DFT results

compound & space group & case & method & remark & result \\
\hline
LiGe2VO6 & P21/c & (110) surface & r2SCAN+U & - & H$_2$O adsorption energy at a metal or metalloid cation site -1.10 eV; NH$_3$ adsorption energy at a metal or metalloid cation site -1.22 eV; cation-site adsorption energy of H$_2$O relative to that of NH$_3$ 0.12 eV \\
CuTbO$_2$(01-12) & R-3m & - & r2SCAN & - & H$_2$O adsorption energy at a metal or metalloid cation site -0.90 eV; NH$_3$ adsorption energy at a metal or metalloid cation site -0.91 eV; cation-site adsorption energy of H$_2$O relative to that of NH$_3$ 0.01 eV \\
Fe$_3$MnO$_5$(130) & Cmcm & - & r2SCAN+U & - & H$_2$O adsorption energy at a metal or metalloid cation site -0.96 eV; CO adsorption energy at a metal or metalloid cation site -0.43 eV; cation-site adsorption energy of CO relative to that of H$_2$O 0.53 eV \\
Y2MnFeO6 & P21/c & (001) surface, on: cation & r2SCAN+U & with the H2O split & H$_2$O adsorption energy at a metal or metalloid cation site -2.05 eV; cation-site adsorption energy of H$_2$O relative to that of NH$_3$ -0.88 eV \\